1. protolytic elimination of HCl from Al(CH$_3$)$_2$Cl + PH$_3$ to form Al(CH$_3$)$_2$(PH$_2$) in the gas phase: ωB97X-D3(BJ) Al-P distance (new bond in the first product) 2.32 Å, Al-P Mayer bond order (new bond in the first product) 1.06, Hirshfeld charge on the Al in the first product 0.52 e, H-Cl distance (new bond in the second product) 1.28 Å, H-Cl Mayer bond order (new bond in the second product) 0.99